DFT results

Q: What does r2SCAN give for Al₆CuFe₂Pd₃ in P4/mmm, tetragonal?
A: The bulk modulus is 150 GPa.

Q: What does r2SCAN give for BeF₆Pb in P1̄, triclinic?
A: The bulk modulus is 38 GPa.